According to PBEsol, Pb6Te2SeS3 (C2/m) has a mixing energy relative to Pb2TeS and Pb2SeS in the R-3m structure of 6.633 meV per atom.

According to PBEsol, Pb6TeSe2S3 (C2/m) has a mixing energy relative to Pb2TeS and Pb2SeS in the R-3m structure of 6.934 meV per atom.